DFT results

BiP3O9 (#14) by DFT-r2SCAN => highest polar longitudinal frequency 1322 cm-1
Pb3SI3Br (#11) by r2SCAN and r2SCAN+rVV10 => highest polar longitudinal frequency 294 cm-1
Ca2CoTaO6 (#11) by r2SCAN+U and HSE06 => highest polar longitudinal frequency 769 cm-1
Mg2ZnO3 (#36) by DFT-r2SCAN => highest polar longitudinal frequency 692 cm-1
Y2GeO5 (#14) by DFT-r2SCAN => highest polar longitudinal frequency 851 cm-1
CuGa2AsTe2 (#119) by r2SCAN and r2SCAN+rVV10 => highest polar longitudinal frequency 262 cm-1
La2Mo3O12 (#15) by DFT-r2SCAN => highest polar longitudinal frequency 952 cm-1
beta-Na2CuP2O7 by r2SCAN and HSE06 => highest polar longitudinal frequency 1236 cm-1
SmBi2O4I (#123) by DFT-r2SCAN => highest polar longitudinal frequency 513 cm-1
C3H5LiO2 (#14) by r2SCAN and r2SCAN+rVV10 => highest polar longitudinal frequency 3112 cm-1
MgMoO4·H2O (#2) by DFT-r2SCAN => highest polar longitudinal frequency 3670 cm-1
CsHoZnTe3 (#63) by r2SCAN and r2SCAN+rVV10 => highest polar longitudinal frequency 198 cm-1
Sn2IF3 (#20) by DFT-r2SCAN => highest polar longitudinal frequency 441 cm-1
CaAs2O6 (P63/mcm) by DFT-r2SCAN => highest polar longitudinal frequency 787 cm-1
2H-WS2 by r2SCAN and r2SCAN+rVV10 => highest polar longitudinal frequency 439 cm-1
CaMg6VO8 (#123) by r2SCAN+U and HSE06 => highest polar longitudinal frequency 724 cm-1
ZrSnS3 (#62) by r2SCAN and r2SCAN+rVV10 => highest polar longitudinal frequency 339 cm-1
AgVP2Se6 (#1) by r2SCAN+rVV10 and HSE06 => highest polar longitudinal frequency 498 cm-1
Zn2GeS4 (#121) by DFT-r2SCAN => highest polar longitudinal frequency 412 cm-1
HfI4 (C2/c) by r2SCAN and r2SCAN+rVV10 => highest polar longitudinal frequency 201 cm-1
In2GeTe6 (C2/c) by r2SCAN and r2SCAN+rVV10 => highest polar longitudinal frequency 242 cm-1
MnSO3 (#148) by r2SCAN+U and HSE06 => highest polar longitudinal frequency 992 cm-1
rhombohedral KNbO3 (#160) by DFT-r2SCAN => highest polar longitudinal frequency 819 cm-1
LiNbO3-type ZnGeO3 (#161) by DFT-r2SCAN => highest polar longitudinal frequency 745 cm-1
arsenopyrite (FeAsS) by DFT-r2SCAN => highest polar longitudinal frequency 484 cm-1
SbSBr (Pnma) by r2SCAN and r2SCAN+rVV10 => highest polar longitudinal frequency 333 cm-1
Cd2GeSiAs4 (I-4) by r2SCAN and r2SCAN+rVV10 => highest polar longitudinal frequency 389 cm-1
Sr2ZnO3 (C2/c) by DFT-r2SCAN => highest polar longitudinal frequency 668 cm-1
GaTiF6 (#2) by r2SCAN+U and HSE06 => highest polar longitudinal frequency 691 cm-1
Y2ZrO5 (#62) by DFT-r2SCAN => highest polar longitudinal frequency 674 cm-1
Sr5P4 (#64) by r2SCAN and r2SCAN+rVV10 => highest polar longitudinal frequency 280 cm-1
NiSiO3 (#15) by r2SCAN+U and HSE06 => highest polar longitudinal frequency 1136 cm-1